1. gas-phase ion-pair formation e⁻ + SiH2(NEt2) → SiH(NEt2)⁺ + H⁻ + e⁻: PBE0-D3(BJ)//ωB97X-D3(BJ) (remark: not checked against measurements) thermochemical onset at 0 K 9.27 eV
2. gas-phase DEA reaction e⁻ + SiS → Si + S⁻: ωB97M-V//ωB97X-D3(BJ) (remark: not checked against measurements) thermochemical onset at 0 K 4.26 eV